According to r2SCAN+rVV10, the reaction OH* → O* + H* (ligand's decomposition on a metal; following H2O → OH* + H) on adsorbate-free Co(0001) (0.84 nm² cell) has a q_Bader of the reacting O atom at the TS of -1.00 e and a q_Bader of the reacting H atom at the TS of 0.10 e.
According to r2SCAN+rVV10, the reaction H2O → OH* + H* (dissociative adsorption) on adsorbate-free Cu(110) (1.08 nm² cell) has a q_Bader of the reacting O atom at the TS of -1.15 e and a q_Bader of the reacting H atom at the TS of 0.12 e.
According to r2SCAN+rVV10, the reaction O-H* + Ti(NEtMe)4 → O-Ti(NEtMe)3* + HNEtMe (first ligand exchange) on α-cristobalite SiO₂(101) with a single-silanol surface concentration of 4.9 × 10¹⁴ cm⁻² (1.63 nm² cell) (remark: the saddle covers only a later part of the step; charges from the smooth valence density) has a QTAIM charge on the reacting O atom at the transition state of -1.55 e, a QTAIM charge on the reacting H atom at the transition state of 0.51 e, a QTAIM charge on the reacting Ti atom at the transition state of 2.03 e and a QTAIM charge on the reacting N atom at the transition state of -1.25 e.